Task: estimate the HSE06 result for the (101) surface of BeAg2I4 (space group I-42m) (5.6 Å film).
Answer: average nearest-neighbor distance ⟨d_NN⟩ 2.504 Å, film thickness (nucleus to nucleus) 3.841 Å and closest atom–atom distance 2.377 Å

Q: What does r2SCAN give for the (100) surface of iridium germanide (IrGe) (space group Pnma) (11.1 Å film)?
A: The average nearest-neighbor distance ⟨d_NN⟩ is 2.450 Å, the film thickness (nucleus to nucleus) is 10.09 Å and the closest atom–atom distance is 2.425 Å.

Q: What does r2SCAN give for the (100) surface of Co-Pt compound Co4Pt3 (space group I4/mmm) (4.0 Å film)?
A: The average nearest-neighbor distance ⟨d_NN⟩ is 2.416 Å, the film thickness (nucleus to nucleus) is 3.529 Å and the closest atom–atom distance is 2.174 Å.

Task: estimate the r2SCAN result for the (100) surface of Sc-Zn compound Sc2Zn (space group Pnma) (9.2 Å film).
Answer: average nearest-neighbor distance ⟨d_NN⟩ 2.767 Å, film thickness (nucleus to nucleus) 8.831 Å and closest atom–atom distance 2.700 Å

Q: What does PBEsol give for a film, in (010) orientation, of Pt-In compound Pt5In (about 12 Å thick, with Ag for the outermost Pt)?
A: The average nearest-neighbor distance ⟨d_NN⟩ is 2.792 Å, the thickness between the outermost atoms is 10.15 Å and the separation between a replacement atom and the closest atom in the rest of the thin film is 2.828 Å.

Task: estimate the r2SCAN result for the PtSn4-type Sn4Ir(010) surface (5.7 Å film).
Answer: average nearest-neighbor distance ⟨d_NN⟩ 2.738 Å, film thickness (nucleus to nucleus) 2.768 Å and closest atom–atom distance 2.738 Å

Task: estimate the r2SCAN result for the (100) surface of V-Ru-Ni compound V4Ru4Ni5 (space group I4/m) (9.2 Å film).
Answer: average nearest-neighbor distance ⟨d_NN⟩ 2.367 Å, film thickness (nucleus to nucleus) 8.287 Å and closest atom–atom distance 2.202 Å

Q: What does r2SCAN give for the (100) surface of barium iridium arsenide (BaIr2As2) (space group I4/mmm) (4.0 Å film)?
A: The average nearest-neighbor distance ⟨d_NN⟩ is 2.556 Å, the film thickness (nucleus to nucleus) is 3.424 Å and the closest atom–atom distance is 2.355 Å.

Q: What does HSE06 give for the (11-20) surface of indium aluminum oxide (InAlO3) (space group R3c) (7.7 Å film)?
A: The average nearest-neighbor distance ⟨d_NN⟩ is 1.891 Å, the film thickness (nucleus to nucleus) is 6.964 Å and the closest atom–atom distance is 1.789 Å.

Task: estimate the HSE06+D3 result for a sheet of LaPtI (space group P-3m1) (2 layers).
Answer: average nearest-neighbor distance ⟨d_NN⟩ 2.990 Å, thickness between the outermost atoms 19.98 Å and mean interlayer distance 11.74 Å

Task: estimate the HSE06 result for the ordered Cd0.2Hg0.4Zn0.4Te(010) surface (space group R3m) (6.7 Å film).
Answer: average nearest-neighbor distance ⟨d_NN⟩ 2.690 Å, film thickness (nucleus to nucleus) 5.069 Å and closest atom–atom distance 2.599 Å

Q: What does r2SCAN give for the (10-10) surface of strontium nickel germanide (SrNi3Ge2) (space group P6_3/mmc) (3.5 Å film)?
A: The average nearest-neighbor distance ⟨d_NN⟩ is 2.433 Å, the film thickness (nucleus to nucleus) is 2.747 Å and the closest atom–atom distance is 2.204 Å.